Simulation summary

r²SCAN gives Li2CdSiO4 (Pmn21) (remark: signs depend on the cell's orientation) a piezo constant e15 of -0.34 C m⁻², a piezo constant e24 of -0.40 C m⁻², a piezo constant e31 of -0.59 C m⁻², a piezo constant e32 of -0.45 C m⁻² and a piezo constant e33 of 0.94 C m⁻².

r²SCAN+U and HSE06 gives MnAlW2O8 (Pc) (remark: signs depend on the cell's orientation) a piezo constant e31 of 0.44 C m⁻², a piezo constant e32 of 0.19 C m⁻², a piezo constant e33 of 0.28 C m⁻² and a piezo constant e35 of -0.04 C m⁻².

r²SCAN predicts that Zr3Ni3Sb4 (I-43d) (remark: signs depend on the cell's orientation) has a piezo constant e14 of -1.14 C m⁻².

r²SCAN+U and HSE06 predicts that Mg3Fe3(PO4)4 (P1) (remark: signs depend on the cell's orientation) has a piezo constant e31 of 0.00 C m⁻², a piezo constant e32 of -0.01 C m⁻², a piezo constant e33 of -0.02 C m⁻², a piezo constant e34 of 0.00 C m⁻², a piezo constant e35 of 0.01 C m⁻² and a piezo constant e36 of 0.00 C m⁻².

r²SCAN+U and HSE06 gives Sr3Co2TaO9 (C2) (remark: signs depend on the cell's orientation) a piezo constant e34 of 2.00 C m⁻² and a piezo constant e36 of 1.92 C m⁻².

r²SCAN gives Ca2MgSi2O7 (P-421m) (remark: signs depend on the cell's orientation) a piezo constant e14 of 0.15 C m⁻² and a piezo constant e36 of -0.18 C m⁻².

r²SCAN+U and HSE06 gives CaSc2MoO6 (P1) (remark: signs depend on the cell's orientation) a piezo constant e21 of -0.20 C m⁻², a piezo constant e22 of -0.23 C m⁻², a piezo constant e23 of -0.12 C m⁻², a piezo constant e24 of -0.32 C m⁻², a piezo constant e25 of -0.08 C m⁻² and a piezo constant e26 of -0.37 C m⁻².

r²SCAN predicts that Cu3VSe2S2 (Cmm2) (remark: signs depend on the cell's orientation) has a piezo constant e15 of 0.10 C m⁻², a piezo constant e24 of -0.14 C m⁻², a piezo constant e31 of 0.08 C m⁻², a piezo constant e32 of -0.13 C m⁻² and a piezo constant e33 of 0.02 C m⁻².